Task: estimate the HSE06 on r2SCAN geometries result for an In atom (bonded to 5 O; to 6 O without the defect; 2.52 Å from the defect) at interstitial H (charge -1; as a hydroxyl; nearest metals Ga at 2.4 Å, In at 2.5 Å, In at 2.8 Å, In at 3.2 Å and Zn at 3.3 Å) in a-InGaZnO4 model prepared by cooling at 3 K/ps (remark: such values missed their lab check, which had only other elements; a learned potential made the glass; it may ionize in a larger cell; metals trap two of the electrons, and in HSE06 such forms are almost never as stable as charge +1; includes a lasting rearrangement of the glass).
Answer: quadrupole coupling C_Q of ¹¹⁵In -220 MHz

Task: estimate the HSE06 on r2SCAN geometries result for an In atom (bonded to 5 O; 3.35 Å from the defect) at an O vacancy (charge 0; the missing O was bonded to 3 In; nearest metals In at 1.7 Å, In at 2.1 Å, In at 2.3 Å, In at 3.3 Å and In at 4.0 Å) in amorphous In2O3 (remark: such values missed their lab check, which had only other elements; a learned potential made the glass; the structure isn't a minimum in HSE06; it may ionize in a larger cell).
Answer: quadrupole coupling C_Q of ¹¹⁵In 199 MHz